Calculations on Th₂C₂Br (C2/m) with DFT-PBE yield a ΔE_f of -0.74 eV per atom.
Calculations on Cu₃GeO₅ (P2/m) with DFT (r2SCAN) yield a ΔE_f of -1.07 eV per atom.